First-principles data

Compound; Functional; RPA formation energy of the compound per Sb atom [eV]
B1 SbY; derived from the RPA on formation and cohesion (on PBEsol's orbitals); -2.66